Nb2CoAl3 [Cmmm, #65] | mBEEF | density of states N(E) averaged over approximately EF ± 0.2 eV: 0.526 states/eV per atom | spin polarization near the Fermi level: -19.59 % | highest spin moment of any atom: 1.619 μB
ZrRhAl5 [P4/mmm, #123] | DFT-PBEsol | density of states N(E) averaged over approximately EF ± 0.2 eV: 0.327 states/eV per atom | Voigt–Reuss–Hill shear modulus: 75.52 GPa | Young's modulus (Voigt–Reuss–Hill average): 187.6 GPa | elastic modulus C11: 233.6 GPa | elastic modulus C12: 47.25 GPa | elastic modulus C13: 72.92 GPa